{"compound": "Si", "system": "Sb_Si-Pt_Si complex, net spin 1 μB at charge 0 and 0 μB at charge -1", "method": "HISS", "remark": "the spin is unsure; such values missed their lab check", "emission FWHM at 0 K for hole capture in charge state -1 [eV]": 0.12}
{"compound": "corundum (Al2O3)", "system": "Ni_i defect, net spin 1 μB at charge +3 and 2 μB at charge +2", "method": "DD-r2SCAN", "remark": "such values missed their lab check", "full width at half maximum of the emission band at 0 K for electron capture at charge +3 [eV]": 0.87}